GGA-PBEsol predicts that the band of the antisymmetric C-H stretch of CH3 bonded to C (4 modes per cell) at the reacting site after the step O-H* + SiMe3(NEt2) → O-SiMe2(NEt2)* + CH4 on α-cristobalite SiO2(101) surface with 4.9 single silanol groups per nm² (A_cell = 1.6 nm²) (remark: not checked against measurements; the product may have lower forms) has an IR intensity per cell with the field normal to the surface of 11 km/mol.